First-principles data

## water attack on Si(OH)F2-OH with Si–O bond rupture under aqueous conditions, 3 further explicit waters, in pure water, associative path
r2SCAN-D4/SMD//B3LYP-D4 results
remark: this method missed its lab check; the vibrations don't confirm a saddle
Gibbs energy of the first transition state relative to the separated reactants (Si-O forms, 25 °C): 24.2 kJ/mol
Gibbs energy of the fourth transition state relative to the separated reactants (Si-O breaks, 25 °C): 23.8 kJ/mol

## gaseous GeFCl, name: chlorofluorogermylene
G0W0@ωB97X-D3(BJ)//ωB97X-D3(BJ) results
binding energy of occupied level 7 (counted from the highest, with levels of like energy grouped): 18.2 eV

## glassy In2O3, In atom (with a share of the trapped electrons; neighbours O at 2.07, 2.15 and 2.27 Å; nearest metal In at 2.75 Å; 3.99 Å from the defect) at interstitial H (charge -1; as a hydroxyl; nearest metals In at 2.6 Å, In at 2.7 Å, In at 2.7 Å, In at 2.9 Å and In at 2.9 Å)
r2SCAN ΔSCF results
remark: not checked against measurements; a learned potential made the glass; metals trap two of the electrons, and in HSE06 such forms are almost never as stable as charge +1; includes a lasting rearrangement of the glass; without the cell's charged background, about 0.2 eV higher per unit of positive charge
core-level In 3d binding-energy shift (relative to its element's mean in the defect-free film): -0.10 eV

## Cl/β-Si3N4(0001) (reconstructed, no other adsorbates, Cl coverage 2.7 nm⁻²), reaction 1/2 Cl2(g) → Cl(surface), 1.50 nm² cell
RPBE//r2SCAN+rVV10 results
remark: not checked against measurements; a rebuilt layer, which a real surface needn't reach; its edge-sharing tetrahedra may be unusually reactive
mean reaction energy (from zero up to this coverage): -1.70 eV

## amorphous indium-gallium oxide (2:1 In:Ga), O atom (bonded to 2 In and 1 Ga; 3.93 Å from the defect) at an O vacancy (charge +2; the missing O was bonded to 2 In and 1 Ga; nearest metals Ga at 2.1 Å, In at 2.3 Å, In at 2.4 Å, In at 3.4 Å and In at 3.6 Å)
r²SCAN results
remark: such values missed their lab check; a learned potential made the glass
quadrupole coupling C_Q of ¹⁷O: 3.65 MHz
field-gradient asymmetry η: 0.77

## gas-phase oxidative addition WCp2 + GeH4 → WH(GeH3)Cp2
transition-state theory with Eckart tunneling on ωB97M-V//ωB97X-D3(BJ) results
remark: this method missed its lab check on rates; spin-contaminated; needs a change of spin, so may be far slower; another path, which needs no crossing of spins, may set the rate; may be far slower at low pressure; strong spin-orbit coupling is left out
log10 of the rate constant in cm³ molecule⁻¹ s⁻¹ (100 °C, singlet path, high-pressure limit): -16.8
log10 of the rate constant in cm³ molecule⁻¹ s⁻¹ (200 °C, singlet path, high-pressure limit): -15.9
log10 of the rate constant in cm³ molecule⁻¹ s⁻¹ (300 °C, singlet path, high-pressure limit): -15.3
log10 of the rate constant in cm³ molecule⁻¹ s⁻¹ (400 °C, singlet path, high-pressure limit): -14.9

## Nb4N3 (I4/mmm), Na diffusion via vacancies, on Nb's site, paired with a vacancy of Nb
PBEsol on r2SCAN geometries results
remark: not checked against measurements; activation energies built on it missed their lab check
migration barrier (within the (001) plane): 3.51 eV
upper bound on the migration barrier (in all three dimensions): 4.74 eV
top of the highest hop in which the guest moves (above the lowest guest-vacancy pair): 2.53 eV

## AlEt3 adsorbed on hydroxylated β-Ga2O3(010), with 5.8 terminal OH and 5.8 bridging OH per nm², coverage 0.73 per nm², intact
rev-vdW-DF2//r2SCAN+rVV10 results
remark: not checked against measurements; counts from the monomer, though the vapour can be largely dimers
adsorption energy (negative if bound): -1.53 eV

## bond-breaking step HCOOH* → HCO* + OH* on Mo(321) with a pre-adsorbed (Cp) layer of 2.4 nm⁻², 1.67 nm² cell
harmonic transition-state theory on RPBE//rev-vdW-DF2 results
remark: the layer rearranges into a lower form than its reference; the layer has a lower arrangement that the search missed
log10 of the backward rate constant in s⁻¹ (300 °C, per site at unit coverages): -3.4

## gas-phase abstraction reaction of H atoms with Al(C2H5)3 to give Al(C2H4)(C2H5)2 and H2
transition-state theory with Eckart tunneling on r2SCAN-D4//ωB97X-D3(BJ) results
log10 of the rate constant in cm³ molecule⁻¹ s⁻¹ (100 °C, high-pressure limit): -8.7
log10 of the rate constant in cm³ molecule⁻¹ s⁻¹ (200 °C, high-pressure limit): -8.7
log10 of the rate constant in cm³ molecule⁻¹ s⁻¹ (300 °C, high-pressure limit): -8.8
log10 of the rate constant in cm³ molecule⁻¹ s⁻¹ (400 °C, high-pressure limit): -8.9

## a-InGaZnO (In:Ga:Zn = 1:2:1), In atom (neighbours O at 2.05, 2.07, 2.07 and 2.14 Å; nearest metal Zn at 3.00 Å; 3.61 Å from the defect) at an O vacancy holding one H (charge 0; as H on metal; the missing O was bonded to 1 In and 2 Ga; nearest metals Ga at 1.8 Å, Ga at 2.3 Å, Ga at 3.1 Å, In at 3.4 Å and Ga at 3.5 Å)
r²SCAN results
remark: not checked against measurements; a learned potential made the glass; this method's Ga and In couplings were 30 to 70% too small in two measured radicals; the isotropic part lacks core polarization; this form is never the stable one in HSE06
isotropic ¹¹⁵In hyperfine coupling: 37.9 MHz
principal ¹¹⁵In hyperfine value (smallest in size): 37.3 MHz
principal ¹¹⁵In hyperfine value (middle in size): 37.6 MHz
principal ¹¹⁵In hyperfine value (largest in size): 38.9 MHz

## Sc2O3 with an amorphous structure, one Ne atom, at one cell's bottleneck, centred 2.14 Å from the nearest atom of the undisturbed glass, closest contact Ne to Sc 2.31 Å, at the transition state
r2SCAN+rVV10 results
remark: a learned potential made the glass; bonds of the glass change; the gas only turns or shifts at the saddle
Bader charge of Ne: -0.06 e
largest displacement of an atom of the glass: 1.02 Å
strain energy of the glass: 1.88 eV

## Ru(0001)/w-AlN(0001)/Ru(0001) junction in short circuit, 8 cation planes thick, hcp Ru strained to fit the film, abrupt single-domain model, with 1/3 N removed for each outermost cation at its top interface, polarized toward the top interface
PBEsol with a finer k-mesh on r2SCAN+rVV10 geometries results
remark: the same calculation in HSE06 missed its lab check; a band edge may be pinned at the Fermi level
electron barrier (interface that the polarization points away from): 2.45 eV
electron barrier (interface that the polarization points toward): 0.19 eV
hole barrier (interface that the polarization points away from): 1.69 eV
hole barrier (interface that the polarization points toward): 3.95 eV

## reaction Ru(cymene)(tmm)* → Ru(cyclo[C(C(CH3)2)CHCHC(CH3)CHCH])(tmm)* + H* on Ru(0001) precovered with 10.1 H per nm², 1.59 nm² cell, cymene: p-cymene, tmm: trimethylenemethane
harmonic transition-state theory on r2SCAN+rVV10//rev-vdW-DF2 results
remark: the same calculation in rev-vdW-DF2 missed its lab check on clean surfaces' barriers; the search may have missed a lower arrangement of the layer; any barrier to entering the layer is left out; may be too fast, as any rise to the separated fragments isn't counted
log10 of the reaction probability per collision from the gas (300 °C, if the layer doesn't block it): 0.0

## Ge segregated at the Σ5 (210)[001] symmetric tilt grain boundary in fcc Ir, substituting for Ir 1.2 Å from the boundary plane, one solute atom per 0.83 nm²
r²SCAN results
remark: this method missed its lab check
segregation energy from a substitutional site in bulk Ir (negative if bound): -1.25 eV

## amorphous gallium-zinc oxide (1:1 Ga:Zn), Ga atom (bonded to 4 O; 2.09 Å from the defect) at an O vacancy with one H 2.8 Å away (charge -1; as H on metal; the missing O was bonded to 2 Ga and 1 Zn; the metals nearest to the vacant site are Ga at 1.5 Å, Zn at 1.9 Å, Ga at 2.1 Å, Zn at 3.3 Å and Ga at 3.4 Å)
HSE06 on r2SCAN geometries results
remark: such values missed their lab check; a learned potential made the glass; metals trap two of the electrons
quadrupole coupling C_Q of ⁷¹Ga: 19.4 MHz